Simulation summary

formula & space group & case & method & remark & result \\
\hline
SnHfSi₂O₈ & P1̄ & - & GGA-PBEsol & doubtful: it includes the strain energy of another functional's geometry & enthalpy of mixing ΔH_mix from the C2/m end members SnSi₃O₈ and SnHf₃O₈ 46.36 meV/atom \\
InGa₂AlAs₄ & Cm & - & DFT-LDA & - & mean atomic volume 23.5 A^3/atom \\
HfC & I4/mmm & S substituting for C, under +0.5% of biaxial strain in the (001) plane, 1 in 16 & GGA-PBEsol & doubtful & substitution energy -0.92 eV \\
β-GaS & - & nanosheet, 4 layers thick & r²SCAN+D3(BJ) & - & average nearest-neighbor distance ⟨d_NN⟩ 2.326 Å; distance between the outermost atomic planes 27.98 Å; mean layer spacing 7.797 Å \\
PtCuAl4 & I422 & (100) surface, 12.2 Å film & GGA-PBEsol & - & workfunction 4.32 eV \\
tetragonal rutile VO₂(100) slab & - & 4.5-Å-thick slab & RPBE & doubtful: it includes the strain energy of another functional's geometry & surface energy 0.42 J/m² \\
InGaPAs(112̄0) slab & P3m1 & 8.1-Å-thick slab & HSE06+D3(BJ) & - & theoretical direct gap E_g,dir 2.191 eV \\
B20 CoSi & P213 & (001) surface, 6.6 Å film & PW91 & doubtful: it includes the strain energy of another functional's geometry & surface energy 1.83 J/m² \\